triclinic RbZnBP₂O₈ in P1̄, No. 2, electrons in the conduction band by HSE06+SOC => thermoelectric power at 300 K and a carrier density of 1e+18 cm⁻³ -416 μV K⁻¹, thermoelectric power at 300 K and a carrier density of 1e+19 cm⁻³ -224 μV K⁻¹, thermoelectric power at 300 K and a carrier density of 1e+20 cm⁻³ -75 μV K⁻¹
Ba3Ga3NbSi2O14 in P321, electrons by HSE06+SOC => thermoelectric power at 300 K and a carrier density of 1e+18 cm⁻³ -590 μV K⁻¹, thermoelectric power at 300 K and a carrier density of 1e+19 cm⁻³ -394 μV K⁻¹, thermoelectric power at 300 K and a carrier density of 1e+20 cm⁻³ -212 μV K⁻¹, thermoelectric power at 300 K and a carrier density of 1e+21 cm⁻³ -63 μV K⁻¹
triclinic dimagnesium diborate, electrons in the conduction band by r2SCAN+SOC => thermoelectric power at 300 K and a carrier density of 1e+18 cm⁻³ -401 μV K⁻¹, thermoelectric power at 300 K and a carrier density of 1e+19 cm⁻³ -211 μV K⁻¹, thermoelectric power at 300 K and a carrier density of 1e+20 cm⁻³ -67 μV K⁻¹
CuIn4SbS8 in R3m, holes by HSE06+SOC => thermoelectric power at 300 K and a carrier density of 1e+18 cm⁻³ 661 μV K⁻¹, thermoelectric power at 300 K and a carrier density of 1e+19 cm⁻³ 467 μV K⁻¹, thermoelectric power at 300 K and a carrier density of 1e+20 cm⁻³ 268 μV K⁻¹, thermoelectric power at 300 K and a carrier density of 1e+21 cm⁻³ 68 μV K⁻¹
rhombohedral Ge₈Te₇Se in R3m, No. 160, electrons in the conduction band by r2SCAN+SOC (remark: The undoped crystal's own electrons and holes change the coefficient by 10 μV/K or more up to 10¹⁹ per cm³ at 600 K and up to 10¹⁹ at 900 K, and the second set's often at heavier doping and lower temperature too. Those values, of which some even have their sign reversed, hang on the gap, and on giving electrons and holes the same relaxation time. r2SCAN usually makes a gap too narrow. HSE06 gives these bands a gap of 0.52 eV) => thermoelectric power at 300 K and a carrier density of 1e+18 cm⁻³ -312 μV K⁻¹, thermoelectric power at 300 K and a carrier density of 1e+19 cm⁻³ -145 μV K⁻¹, thermoelectric power at 300 K and a carrier density of 1e+20 cm⁻³ -82 μV K⁻¹, thermoelectric power at 300 K and a carrier density of 1e+21 cm⁻³ -58 μV K⁻¹
tetragonal Cu₂InAlTe₄ in I4̄, No. 82, holes by r2SCAN+SOC (remark: The undoped crystal's own electrons and holes change the coefficient by 10 μV/K or more up to 10¹⁸ per cm³ at 900 K, and the second set's often at heavier doping and lower temperature too. Those values hang on the gap, and on giving electrons and holes the same relaxation time. r2SCAN usually makes a gap too narrow. HSE06 gives these bands a gap of 1.34 eV) => thermoelectric power at 300 K and a carrier density of 1e+18 cm⁻³ 459 μV K⁻¹, thermoelectric power at 300 K and a carrier density of 1e+19 cm⁻³ 268 μV K⁻¹, thermoelectric power at 300 K and a carrier density of 1e+20 cm⁻³ 107 μV K⁻¹, thermoelectric power at 300 K and a carrier density of 1e+21 cm⁻³ 38 μV K⁻¹
layered LiRhO₂, electrons in the conduction band by HSE06+SOC => thermoelectric power at 300 K and a carrier density of 1e+18 cm⁻³ -667 μV K⁻¹, thermoelectric power at 300 K and a carrier density of 1e+19 cm⁻³ -469 μV K⁻¹, thermoelectric power at 300 K and a carrier density of 1e+20 cm⁻³ -275 μV K⁻¹, thermoelectric power at 300 K and a carrier density of 1e+21 cm⁻³ -108 μV K⁻¹
tetragonal AgCd₂AlSe₄ in I4̄2m, No. 121, electrons in the conduction band by HSE06+SOC => thermoelectric power at 300 K and a carrier density of 1e+18 cm⁻³ -249 μV K⁻¹, thermoelectric power at 300 K and a carrier density of 1e+19 cm⁻³ -90 μV K⁻¹, thermoelectric power at 300 K and a carrier density of 1e+20 cm⁻³ -24 μV K⁻¹
orthorhombic NaCdSb in Pnma, No. 62, electrons in the conduction band by HSE06+SOC => thermoelectric power at 300 K and a carrier density of 1e+18 cm⁻³ -349 μV K⁻¹, thermoelectric power at 300 K and a carrier density of 1e+19 cm⁻³ -172 μV K⁻¹, thermoelectric power at 300 K and a carrier density of 1e+20 cm⁻³ -60 μV K⁻¹, thermoelectric power at 300 K and a carrier density of 1e+21 cm⁻³ -30 μV K⁻¹
monoclinic WO(P₂O₇) in C2/m, No. 12, holes by HSE06+SOC (remark: The holes are so heavy that they may hop rather than move in bands, which the calculation assumes) => thermoelectric power at 300 K and a carrier density of 1e+18 cm⁻³ 740 μV K⁻¹, thermoelectric power at 300 K and a carrier density of 1e+19 cm⁻³ 542 μV K⁻¹, thermoelectric power at 300 K and a carrier density of 1e+20 cm⁻³ 342 μV K⁻¹, thermoelectric power at 300 K and a carrier density of 1e+21 cm⁻³ 135 μV K⁻¹
hexagonal LaHBr₂ in P6₃/mmc, No. 194, holes by r2SCAN+SOC => thermoelectric power at 300 K and a carrier density of 1e+18 cm⁻³ 680 μV K⁻¹, thermoelectric power at 300 K and a carrier density of 1e+19 cm⁻³ 482 μV K⁻¹, thermoelectric power at 300 K and a carrier density of 1e+20 cm⁻³ 290 μV K⁻¹, thermoelectric power at 300 K and a carrier density of 1e+21 cm⁻³ 132 μV K⁻¹
Ti3TeO8 in P1, holes by r2SCAN+SOC (remark: The holes are so heavy that they may hop rather than move in bands, which the calculation assumes) => thermoelectric power at 300 K and a carrier density of 1e+18 cm⁻³ 723 μV K⁻¹, thermoelectric power at 300 K and a carrier density of 1e+19 cm⁻³ 525 μV K⁻¹, thermoelectric power at 300 K and a carrier density of 1e+20 cm⁻³ 327 μV K⁻¹, thermoelectric power at 300 K and a carrier density of 1e+21 cm⁻³ 136 μV K⁻¹
rhombohedral CsSmS₂ in R3̄m, No. 166, holes by r2SCAN+SOC => thermoelectric power at 300 K and a carrier density of 1e+18 cm⁻³ 528 μV K⁻¹, thermoelectric power at 300 K and a carrier density of 1e+19 cm⁻³ 334 μV K⁻¹, thermoelectric power at 300 K and a carrier density of 1e+20 cm⁻³ 170 μV K⁻¹, thermoelectric power at 300 K and a carrier density of 1e+21 cm⁻³ 82 μV K⁻¹
monoclinic rubidium diuranate (Rb₂U₂O₇) in P2₁/c, No. 14, electrons in the conduction band by r2SCAN+SOC => thermoelectric power at 300 K and a carrier density of 1e+18 cm⁻³ -613 μV K⁻¹, thermoelectric power at 300 K and a carrier density of 1e+19 cm⁻³ -415 μV K⁻¹, thermoelectric power at 300 K and a carrier density of 1e+20 cm⁻³ -216 μV K⁻¹, thermoelectric power at 300 K and a carrier density of 1e+21 cm⁻³ -37 μV K⁻¹
monoclinic La₃AgO₆ in P2/m, No. 10, electrons in the conduction band by r2SCAN+SOC => thermoelectric power at 300 K and a carrier density of 1e+18 cm⁻³ -615 μV K⁻¹, thermoelectric power at 300 K and a carrier density of 1e+19 cm⁻³ -418 μV K⁻¹, thermoelectric power at 300 K and a carrier density of 1e+20 cm⁻³ -224 μV K⁻¹, thermoelectric power at 300 K and a carrier density of 1e+21 cm⁻³ -57 μV K⁻¹
GeAsSe in Pnna, holes by HSE06+SOC => thermoelectric power at 300 K and a carrier density of 1e+18 cm⁻³ 666 μV K⁻¹, thermoelectric power at 300 K and a carrier density of 1e+19 cm⁻³ 468 μV K⁻¹, thermoelectric power at 300 K and a carrier density of 1e+20 cm⁻³ 275 μV K⁻¹, thermoelectric power at 300 K and a carrier density of 1e+21 cm⁻³ 103 μV K⁻¹